Simulation summary

Within PBEsol (partly with r2SCAN force constants) + T-matrix and Boltzmann transport, Hf on C's site in 3C-SiC in F-43m (charge +2, Hf relaxed off the site, like an interstitial beside a vacancy, no free-carrier scattering, 1e20 defects/cm³) (remark: the same calculation in r2SCAN missed its lab check on dopants that give free carriers; the defect's scattering is probably a little low; from a small supercell, whose images affect the defect strongly) is found to have a mean inverse phonon lifetime at 2 THz from defect-induced force-constant changes alone of 0.72 ns⁻¹, a mean inverse phonon lifetime at 3 THz from defect-induced force-constant changes alone of 4.7 ns⁻¹, a mean inverse phonon lifetime at 4 THz from defect-induced force-constant changes alone of 25 ns⁻¹, a mean inverse phonon lifetime at 6 THz from defect-induced force-constant changes alone of 220 ns⁻¹, a mean inverse phonon lifetime at 8 THz from defect-induced force-constant changes alone of 220 ns⁻¹ and a mean inverse phonon lifetime at 12 THz from defect-induced force-constant changes alone of 220 ns⁻¹. Aluminum incorporated on the magnesium sublattice (Al$_\text{Mg}$) in MgO (charge state +1, free-carrier scattering neglected, defect concentration 1 × 10²⁰ cm⁻³) was studied in PBEsol (partly with r2SCAN force constants) + T-matrix and Boltzmann transport (remark: the same calculation in r2SCAN missed its lab check on dopants that give free carriers; the defect's scattering is probably a little low), where its mean inverse phonon lifetime at 2 THz from defect-induced force-constant changes alone equals 0.068 ns⁻¹, its mean inverse phonon lifetime at 3 THz from defect-induced force-constant changes alone equals 0.33 ns⁻¹, its mean inverse phonon lifetime at 4 THz from defect-induced force-constant changes alone equals 1.1 ns⁻¹, its mean inverse phonon lifetime at 6 THz from defect-induced force-constant changes alone equals 15 ns⁻¹, its mean inverse phonon lifetime at 8 THz from defect-induced force-constant changes alone equals 62 ns⁻¹ and its mean inverse phonon lifetime at 12 THz from defect-induced force-constant changes alone equals 73 ns⁻¹. Within r2SCAN + T-matrix and Boltzmann transport, chromium incorporated on the aluminum sublattice (Cr$_\text{Al}$) in corundum (Al$_{2}$O$_{3}$) (neutral defect with 3 unpaired electrons, concentration 1 × 10²⁰ cm⁻³) (remark: this method missed its lab check; leaves out scattering by the defect's spin or reorientation) is found to have a mean inverse phonon lifetime at 2 THz from defect-induced force-constant changes alone of 0.051 ns⁻¹, a mean inverse phonon lifetime at 3 THz from defect-induced force-constant changes alone of 0.27 ns⁻¹, a mean inverse phonon lifetime at 4 THz from defect-induced force-constant changes alone of 0.85 ns⁻¹, a mean inverse phonon lifetime at 6 THz from defect-induced force-constant changes alone of 4.1 ns⁻¹, a mean inverse phonon lifetime at 8 THz from defect-induced force-constant changes alone of 10 ns⁻¹ and a mean inverse phonon lifetime at 12 THz from defect-induced force-constant changes alone of 32 ns⁻¹. P on O's site in monoclinic HfO2 in P21/c (threefold O site, charge +5, P relaxed off the site, like an interstitial beside a vacancy, no free-carrier scattering, 1e20 defects/cm³) was studied in r2SCAN + T-matrix and Boltzmann transport (remark: this method missed its lab check on dopants that give free carriers; the defect's scattering is probably a little low; the host's anharmonic force constants fit less well than usual), where its mean inverse phonon lifetime at 1.5 THz from defect-induced force-constant changes alone equals 17 ns⁻¹, its mean inverse phonon lifetime at 2 THz from defect-induced force-constant changes alone equals 58 ns⁻¹, its mean inverse phonon lifetime at 3 THz from defect-induced force-constant changes alone equals 140 ns⁻¹, its mean inverse phonon lifetime at 4 THz from defect-induced force-constant changes alone equals 160 ns⁻¹, its mean inverse phonon lifetime at 6 THz from defect-induced force-constant changes alone equals 190 ns⁻¹ and its mean inverse phonon lifetime at 8 THz from defect-induced force-constant changes alone equals 210 ns⁻¹. Within HSE06 (partly with r2SCAN force constants) + T-matrix and Boltzmann transport, a fluorine interstitial defect (F$_\text{i}$) in ZnO (charge state -1, free-carrier scattering neglected, defect concentration 1 × 10²⁰ cm⁻³) (remark: the same calculation in r2SCAN missed its lab check on dopants that give free carriers; the defect's scattering is probably a little low) is found to have a mean inverse phonon lifetime at 1.5 THz from defect-induced force-constant changes alone of 1.7 ns⁻¹, a mean inverse phonon lifetime at 2 THz from defect-induced force-constant changes alone of 4.8 ns⁻¹, a mean inverse phonon lifetime at 3 THz from defect-induced force-constant changes alone of 31 ns⁻¹ and a mean inverse phonon lifetime at 4 THz from defect-induced force-constant changes alone of 49 ns⁻¹. Antimony incorporated on the aluminum sublattice (Sb$_\text{Al}$) in AlN (charge state -2, free-carrier scattering neglected, defect concentration 1 × 10²⁰ cm⁻³) was studied in r2SCAN + T-matrix and Boltzmann transport (remark: this method missed its lab check on dopants that give free carriers; the defect's scattering is probably a little low), where its mean inverse phonon lifetime at 2 THz from defect-induced force-constant changes alone equals 2.5 ns⁻¹, its mean inverse phonon lifetime at 3 THz from defect-induced force-constant changes alone equals 33 ns⁻¹, its mean inverse phonon lifetime at 4 THz from defect-induced force-constant changes alone equals 200 ns⁻¹, its mean inverse phonon lifetime at 6 THz from defect-induced force-constant changes alone equals 190 ns⁻¹, its mean inverse phonon lifetime at 8 THz from defect-induced force-constant changes alone equals 200 ns⁻¹ and its mean inverse phonon lifetime at 12 THz from defect-induced force-constant changes alone equals 160 ns⁻¹. Nitrogen incorporated on the phosphorus sublattice (N$_\text{P}$) in InP (neutral charge state, defect density 1×10²⁰ cm⁻³) was studied in PBEsol (partly with r2SCAN force constants) + T-matrix and Boltzmann transport (remark: the same calculation in r2SCAN missed its lab check), where its mean inverse phonon lifetime at 0.5 THz from defect-induced force-constant changes alone equals 0.0071 ns⁻¹, its mean inverse phonon lifetime at 1 THz from defect-induced force-constant changes alone equals 0.31 ns⁻¹, its mean inverse phonon lifetime at 1.5 THz from defect-induced force-constant changes alone equals 5.9 ns⁻¹, its mean inverse phonon lifetime at 2 THz from defect-induced force-constant changes alone equals 49 ns⁻¹ and its mean inverse phonon lifetime at 3 THz from defect-induced force-constant changes alone equals 22 ns⁻¹. Niobium incorporated on the indium sublattice (Nb$_\text{In}$) in bixbyite In$_{2}$O$_{3}$ in Ia$\bar{3}$ (indium site of C2 point symmetry, charge q = +2, scattering from mobile carriers omitted, [defect] = 1 × 10²⁶ m⁻³) was studied in PBEsol (partly with r2SCAN force constants) + T-matrix and Boltzmann transport (remark: the same calculation in r2SCAN missed its lab check on dopants that give free carriers; the defect's scattering is probably a little low), where its mean inverse phonon lifetime at 0.5 THz from defect-induced force-constant changes alone equals 0.026 ns⁻¹, its mean inverse phonon lifetime at 1 THz from defect-induced force-constant changes alone equals 0.41 ns⁻¹, its mean inverse phonon lifetime at 1.5 THz from defect-induced force-constant changes alone equals 2.1 ns⁻¹, its mean inverse phonon lifetime at 2 THz from defect-induced force-constant changes alone equals 8.0 ns⁻¹, its mean inverse phonon lifetime at 3 THz from defect-induced force-constant changes alone equals 50 ns⁻¹ and its mean inverse phonon lifetime at 4 THz from defect-induced force-constant changes alone equals 59 ns⁻¹. Within r2SCAN + T-matrix and Boltzmann transport, an iron interstitial defect (Fe$_\text{i}$) in zinc-blende BN (charge state +2, free-carrier scattering neglected, defect concentration 1 × 10²⁰ cm⁻³) (remark: this method missed its lab check on dopants that give free carriers; the defect's scattering is probably a little low; rough, as a distortion around the defect is nearly unstable) is found to have a mean inverse phonon lifetime at 3 THz from defect-induced force-constant changes alone of 9.9 ns⁻¹, a mean inverse phonon lifetime at 4 THz from defect-induced force-constant changes alone of 72 ns⁻¹, a mean inverse phonon lifetime at 6 THz from defect-induced force-constant changes alone of 560 ns⁻¹, a mean inverse phonon lifetime at 8 THz from defect-induced force-constant changes alone of 150 ns⁻¹, a mean inverse phonon lifetime at 12 THz from defect-induced force-constant changes alone of 170 ns⁻¹ and a mean inverse phonon lifetime at 16 THz from defect-induced force-constant changes alone of 160 ns⁻¹. Within HSE06 (partly with r2SCAN force constants) + T-matrix and Boltzmann transport, phosphorus incorporated on the oxygen sublattice (P$_\text{O}$) in beta-Ga$_{2}$O$_{3}$ (3-coordinated O site shared by two Ga tetrahedra, net charge +1, phosphorus shifted off the lattice site, phonon–carrier scattering omitted, N$_{defect}$ = 1×10^20 cm^-3) (remark: the same calculation in r2SCAN missed its lab check on dopants that give free carriers; the defect's scattering is probably a little low) is found to have a mean inverse phonon lifetime at 1.5 THz from defect-induced force-constant changes alone of 2.3 ns⁻¹, a mean inverse phonon lifetime at 2 THz from defect-induced force-constant changes alone of 14 ns⁻¹, a mean inverse phonon lifetime at 3 THz from defect-induced force-constant changes alone of 110 ns⁻¹, a mean inverse phonon lifetime at 4 THz from defect-induced force-constant changes alone of 120 ns⁻¹ and a mean inverse phonon lifetime at 6 THz from defect-induced force-constant changes alone of 100 ns⁻¹. Within r2SCAN + T-matrix and Boltzmann transport, N on P's site in zinc-blende AlP in F-43m (neutral, 1e20 defects/cm³) (remark: this method missed its lab check) is found to have a mean inverse phonon lifetime at 1 THz from defect-induced force-constant changes alone of 0.015 ns⁻¹, a mean inverse phonon lifetime at 1.5 THz from defect-induced force-constant changes alone of 0.11 ns⁻¹, a mean inverse phonon lifetime at 2 THz from defect-induced force-constant changes alone of 0.58 ns⁻¹, a mean inverse phonon lifetime at 3 THz from defect-induced force-constant changes alone of 6.1 ns⁻¹, a mean inverse phonon lifetime at 4 THz from defect-induced force-constant changes alone of 30 ns⁻¹ and a mean inverse phonon lifetime at 6 THz from defect-induced force-constant changes alone of 120 ns⁻¹. A silicon interstitial defect (Si$_\text{i}$) in InAs (charge state +2, free-carrier scattering neglected, defect concentration 1 × 10²⁰ cm⁻³) was studied in r2SCAN + T-matrix and Boltzmann transport (remark: this method missed its lab check on dopants that give free carriers; the defect's scattering is probably a little low; the host's gap nearly or wholly closes in this functional), where its mean inverse phonon lifetime at 0.5 THz from defect-induced force-constant changes alone equals 0.021 ns⁻¹, its mean inverse phonon lifetime at 1 THz from defect-induced force-constant changes alone equals 1.7 ns⁻¹, its mean inverse phonon lifetime at 1.5 THz from defect-induced force-constant changes alone equals 50 ns⁻¹ and its mean inverse phonon lifetime at 2 THz from defect-induced force-constant changes alone equals 86 ns⁻¹. Within r2SCAN + T-matrix and Boltzmann transport, fluorine incorporated on the arsenic sublattice (F$_\text{As}$) in zinc-blende BAs (q = -1, spin 1/2, with off-center relaxation of F, defects at 1×10²⁶ m⁻³, phonon-electron scattering omitted) (remark: this method missed its lab check on dopants that give free carriers; leaves out scattering by the defect's spin or reorientation) is found to have a mean inverse phonon lifetime at 1.5 THz from defect-induced force-constant changes alone of 1.3 ns⁻¹, a mean inverse phonon lifetime at 2 THz from defect-induced force-constant changes alone of 23 ns⁻¹, a mean inverse phonon lifetime at 3 THz from defect-induced force-constant changes alone of 36 ns⁻¹, a mean inverse phonon lifetime at 4 THz from defect-induced force-constant changes alone of 110 ns⁻¹, a mean inverse phonon lifetime at 6 THz from defect-induced force-constant changes alone of 80 ns⁻¹ and a mean inverse phonon lifetime at 8 THz from defect-induced force-constant changes alone of 78 ns⁻¹. Pt on In's site in ZnInGaO4 in R3m (ordered model, charge +1, no free-carrier scattering, 1e20 defects/cm³) was studied in HSE06 (partly with r2SCAN force constants) + T-matrix and Boltzmann transport (remark: the same calculation in r2SCAN missed its lab check on dopants that give free carriers; the defect's scattering is probably a little low; the real, disordered material conducts heat much less well), where its mean inverse phonon lifetime at 0.5 THz from defect-induced force-constant changes alone equals 0.0070 ns⁻¹, its mean inverse phonon lifetime at 1 THz from defect-induced force-constant changes alone equals 0.10 ns⁻¹, its mean inverse phonon lifetime at 1.5 THz from defect-induced force-constant changes alone equals 0.58 ns⁻¹, its mean inverse phonon lifetime at 2 THz from defect-induced force-constant changes alone equals 2.4 ns⁻¹, its mean inverse phonon lifetime at 3 THz from defect-induced force-constant changes alone equals 48 ns⁻¹ and its mean inverse phonon lifetime at 4 THz from defect-induced force-constant changes alone equals 48 ns⁻¹. Within PBEsol (partly with r2SCAN force constants) + T-matrix and Boltzmann transport, antimony incorporated on the germanium sublattice (Sb$_\text{Ge}$) in zinc-blende GeSi (ordered model, q = +1, n$_{def}$ = 1×10²⁰ cm⁻³, without phonon-carrier scattering) (remark: the same calculation in r2SCAN missed its lab check on dopants that give free carriers; the real, disordered material conducts heat much less well) is found to have a mean inverse phonon lifetime at 0.5 THz from defect-induced force-constant changes alone of 0.00041 ns⁻¹, a mean inverse phonon lifetime at 1 THz from defect-induced force-constant changes alone of 0.0077 ns⁻¹, a mean inverse phonon lifetime at 1.5 THz from defect-induced force-constant changes alone of 0.057 ns⁻¹, a mean inverse phonon lifetime at 2 THz from defect-induced force-constant changes alone of 0.45 ns⁻¹, a mean inverse phonon lifetime at 3 THz from defect-induced force-constant changes alone of 9.0 ns⁻¹ and a mean inverse phonon lifetime at 4 THz from defect-induced force-constant changes alone of 3.9 ns⁻¹. Interstitial Si in diamond-cubic Ge in Fd-3m (neutral, 1e20 defects/cm³) was studied in HSE06 (partly with r2SCAN force constants) + T-matrix and Boltzmann transport (remark: the same calculation in r2SCAN missed its lab check; from a small supercell, whose images affect the defect strongly), where its mean inverse phonon lifetime at 0.5 THz from defect-induced force-constant changes alone equals 0.062 ns⁻¹, its mean inverse phonon lifetime at 1 THz from defect-induced force-constant changes alone equals 1.2 ns⁻¹, its mean inverse phonon lifetime at 1.5 THz from defect-induced force-constant changes alone equals 15 ns⁻¹, its mean inverse phonon lifetime at 2 THz from defect-induced force-constant changes alone equals 97 ns⁻¹, its mean inverse phonon lifetime at 3 THz from defect-induced force-constant changes alone equals 82 ns⁻¹ and its mean inverse phonon lifetime at 4 THz from defect-induced force-constant changes alone equals 49 ns⁻¹. Within PBEsol (partly with r2SCAN force constants) + T-matrix and Boltzmann transport, an oxygen interstitial defect (O$_\text{i}$) in GaP (charge state -2, free-carrier scattering neglected, defect concentration 1 × 10²⁰ cm⁻³) (remark: the same calculation in r2SCAN missed its lab check on dopants that give free carriers; the defect's scattering is probably a little low) is found to have a mean inverse phonon lifetime at 0.5 THz from defect-induced force-constant changes alone of 0.028 ns⁻¹, a mean inverse phonon lifetime at 1 THz from defect-induced force-constant changes alone of 0.52 ns⁻¹, a mean inverse phonon lifetime at 1.5 THz from defect-induced force-constant changes alone of 3.6 ns⁻¹, a mean inverse phonon lifetime at 2 THz from defect-induced force-constant changes alone of 25 ns⁻¹ and a mean inverse phonon lifetime at 3 THz from defect-induced force-constant changes alone of 85 ns⁻¹. A hydrogen interstitial defect (H$_\text{i}$) in AlAs (charge state +1, free-carrier scattering neglected, defect concentration 1 × 10²⁰ cm⁻³) was studied in HSE06 (partly with r2SCAN force constants) + T-matrix and Boltzmann transport (remark: the same calculation in r2SCAN missed its lab check on dopants that give free carriers; the defect's scattering is probably a little low; rough, as an atom is too loosely held to be harmonic), where its mean inverse phonon lifetime at 0.5 THz from defect-induced force-constant changes alone equals 0.099 ns⁻¹, its mean inverse phonon lifetime at 1 THz from defect-induced force-constant changes alone equals 2.6 ns⁻¹, its mean inverse phonon lifetime at 1.5 THz from defect-induced force-constant changes alone equals 44 ns⁻¹, its mean inverse phonon lifetime at 2 THz from defect-induced force-constant changes alone equals 140 ns⁻¹, its mean inverse phonon lifetime at 3 THz from defect-induced force-constant changes alone equals 56 ns⁻¹ and its mean inverse phonon lifetime at 4 THz from defect-induced force-constant changes alone equals 32 ns⁻¹. A molybdenum substitutional (Mo$_\text{C}$) in diamond (C) (defect charge +1, spin moment 1 μ$_{B}$, 1×10²⁰ defects per cm³, phonon-electron scattering not included) was studied in r2SCAN + T-matrix and Boltzmann transport (remark: this method missed its lab check on dopants that give free carriers; leaves out scattering by the defect's spin or reorientation; rough, as its electronic state depends on the k-points), where its mean inverse phonon lifetime at 4 THz from defect-induced force-constant changes alone equals 6.5 ns⁻¹, its mean inverse phonon lifetime at 6 THz from defect-induced force-constant changes alone equals 140 ns⁻¹, its mean inverse phonon lifetime at 8 THz from defect-induced force-constant changes alone equals 280 ns⁻¹, its mean inverse phonon lifetime at 12 THz from defect-induced force-constant changes alone equals 210 ns⁻¹, its mean inverse phonon lifetime at 16 THz from defect-induced force-constant changes alone equals 220 ns⁻¹ and its mean inverse phonon lifetime at 24 THz from defect-induced force-constant changes alone equals 130 ns⁻¹. Nitrogen incorporated on the oxygen sublattice (N$_\text{O}$) in rutile GeO$_{2}$ in P4$_{2}$/mnm (charge state q = 0, spin S = 1/2, defect density 1×10²⁰ cm⁻³) was studied in r2SCAN + T-matrix and Boltzmann transport (remark: this method missed its lab check; leaves out scattering by the defect's spin or reorientation), where its mean inverse phonon lifetime at 1.5 THz from defect-induced force-constant changes alone equals 0.030 ns⁻¹, its mean inverse phonon lifetime at 2 THz from defect-induced force-constant changes alone equals 0.093 ns⁻¹, its mean inverse phonon lifetime at 3 THz from defect-induced force-constant changes alone equals 0.53 ns⁻¹, its mean inverse phonon lifetime at 4 THz from defect-induced force-constant changes alone equals 3.0 ns⁻¹, its mean inverse phonon lifetime at 6 THz from defect-induced force-constant changes alone equals 11 ns⁻¹ and its mean inverse phonon lifetime at 8 THz from defect-induced force-constant changes alone equals 7.0 ns⁻¹. Within HSE06 (partly with r2SCAN force constants) + T-matrix and Boltzmann transport, platinum incorporated on the gallium sublattice (Pt$_\text{Ga}$) in GaN (neutral defect with 3 unpaired electrons, concentration 1 × 10²⁰ cm⁻³) (remark: the same calculation in r2SCAN missed its lab check; leaves out scattering by the defect's spin or reorientation) is found to have a mean inverse phonon lifetime at 1 THz from defect-induced force-constant changes alone of 0.034 ns⁻¹, a mean inverse phonon lifetime at 1.5 THz from defect-induced force-constant changes alone of 0.20 ns⁻¹, a mean inverse phonon lifetime at 2 THz from defect-induced force-constant changes alone of 0.85 ns⁻¹, a mean inverse phonon lifetime at 3 THz from defect-induced force-constant changes alone of 21 ns⁻¹, a mean inverse phonon lifetime at 4 THz from defect-induced force-constant changes alone of 88 ns⁻¹ and a mean inverse phonon lifetime at 6 THz from defect-induced force-constant changes alone of 44 ns⁻¹. Within HSE06 (partly with r2SCAN force constants) + T-matrix and Boltzmann transport, antimony incorporated on the silicon sublattice (Sb$_\text{Si}$) in beta-Si$_{3}$N$_{4}$ (q = -1, Sb relaxed off-site to a vacancy–interstitial-like geometry, no electron–phonon scattering, defect density 1e20 cm⁻³) (remark: the same calculation in r2SCAN missed its lab check on dopants that give free carriers; the defect's scattering is probably a little low; this method makes the pure crystal's conductivity far too high) is found to have a mean inverse phonon lifetime at 2 THz from defect-induced force-constant changes alone of 1.1 ns⁻¹, a mean inverse phonon lifetime at 3 THz from defect-induced force-constant changes alone of 15 ns⁻¹, a mean inverse phonon lifetime at 4 THz from defect-induced force-constant changes alone of 18 ns⁻¹, a mean inverse phonon lifetime at 6 THz from defect-induced force-constant changes alone of 190 ns⁻¹, a mean inverse phonon lifetime at 8 THz from defect-induced force-constant changes alone of 170 ns⁻¹ and a mean inverse phonon lifetime at 12 THz from defect-induced force-constant changes alone of 150 ns⁻¹. Within r2SCAN + T-matrix and Boltzmann transport, a thallium substitutional (Tl$_\text{Si}$) in Si (charge state -1, free-carrier scattering neglected, defect concentration 1 × 10²⁰ cm⁻³) (remark: this method missed its lab check on dopants that give free carriers) is found to have a mean inverse phonon lifetime at 1 THz from defect-induced force-constant changes alone of 0.026 ns⁻¹, a mean inverse phonon lifetime at 1.5 THz from defect-induced force-constant changes alone of 0.14 ns⁻¹, a mean inverse phonon lifetime at 2 THz from defect-induced force-constant changes alone of 0.51 ns⁻¹, a mean inverse phonon lifetime at 3 THz from defect-induced force-constant changes alone of 9.8 ns⁻¹, a mean inverse phonon lifetime at 4 THz from defect-induced force-constant changes alone of 110 ns⁻¹ and a mean inverse phonon lifetime at 6 THz from defect-induced force-constant changes alone of 60 ns⁻¹.